Calculated properties

Within r2SCAN, beta-SiB3 is found to have an incompressibility of 163 GPa.
Ba3FeO5 [Pnma] was studied in r²SCAN+U, where its incompressibility equals 66 GPa.